{"formula": "amorphous HfO2 with 6.7 OH per 100 Å² of surface", "case": "reaction HfCl4 → HfCl3* + Cl* at a full inhibitor layer of dichlorodimethylsilane (bound by SiMe2Cl2 + H* → SiC2H6Cl* + HCl; 3.3 per nm²), less one molecule per cell,, simulation cell cross-section 1.19 nm²", "xc": "optB88-vdW//r2SCAN+rVV10", "remark": "not checked against measurements; an unconfirmed saddle; one patch of a glass that a learned potential made", "apparent activation energy relative to the separated reactants [eV]": 0.08, "barrier height measured from the adsorbed state [eV]": 1.18, "ΔE‡ shift of the TS level by the inhibitor (inhibited − uninhibited, best site on each) [eV]": 2.08}
{"formula": "bare W(110)", "case": "reaction Hf(NEtMe)4 → C12H31HfN4* + H* (by C-H scission; Hf(NEtMe)4 = tetrakis(ethylmethylamido)hafnium) at a full inhibitor layer of butanethiol (bound by BuSH → C4H9S* + ½ H2; 6.1 per nm²), less one molecule per cell,, 1.48 nm² cell, gas at 10 Pa", "xc": "transition-state theory on rev-vdW-DF2//r2SCAN+rVV10", "remark": "not checked against measurements; a higher saddle may lie on the way; the reference layer relaxed to a lower form; with estimated vibrations", "activation energy for reaction out of the adsorbed state from the Arrhenius equation at 250 °C [eV]": 2.44, "log10 of the first-order rate constant for reaction of the adsorbed species, in s⁻¹, at 250 °C": -14.1, "log10 of the reverse rate constant in s⁻¹ at 250 °C": 8.7, "log10 of the fraction of impinging molecules that react at 250 °C": -29.6}
{"formula": "clean (110) surface of molybdenum", "case": "reaction MoF6 → MoF4* + F* + F* at a full inhibitor layer of aniline (bound by aniline → C6H6N* + ½ H2; 2.6 per nm²), less one molecule per cell,, 1.54 nm² supercell, gas pressure 10 Pa", "xc": "transition-state theory on r2SCAN+rVV10", "remark": "not checked against measurements; from a constrained structure, not a true saddle; with estimated vibrations", "log10 of the net turnover frequency in s⁻¹ at 250 °C, neglecting competing reactions": 4.2, "log10 of the net turnover frequency in s⁻¹ at 400 °C, neglecting competing reactions": 4.1, "log10 of the net turnover frequency in s⁻¹ at 550 °C, neglecting competing reactions": 4.1}
{"formula": "amorphous SiO2 with 4.1 OH per nm²", "case": "bis(cyclopentadienyl)nickel adsorbed, 1.45 nm² cell, gas at 10 Pa", "xc": "transition-state theory on rev-vdW-DF2//r2SCAN+rVV10", "remark": "not checked against measurements; one patch of a glass that a learned potential made; the slab has a lower form", "log10 θ_mol,eq (fractional, non-reactive) at 250 °C": -5.8}